Computed values

## NaMn<sub>3</sub>O<sub>6</sub> (Cmcm), metal: Na, role: cathode, start: crystal
r2SCAN results
capacity for Na down to 1.5 V: 189 mAh/g
change of volume with Na down to 1.5 V: 6 %